First-principles data

Calculations on C15 ZrV2 in Fd-3m with WC yield a DOS near EF (about ±0.2 eV) of 1.853 states/eV per atom.
Calculations on Fe₂CoPd₂Ni₃ in C2/m, #12 ((010)-plane biaxial strain: +1.6%) with rev-vdW-DF2 yield a DOS near EF (about ±0.2 eV) of 0.763 states/eV per atom, a spin polarization around the Fermi energy of -62.94 % and a max. atomic spin moment ms of 2.896 μ_B.